Simulation summary

Crystal & Symmetry & Case & Method & Calculated energy gap [eV] \\
\hline
Ca1 Mg1 Se2 & R-3m & - & DD-RSH-CAM & 3.81 \\
Ni2 Pd1 Pt1 Si2 & P4mm & ε_[001] = -0.8%, uniaxial & HSE06 hybrid DFT & 0.00 \\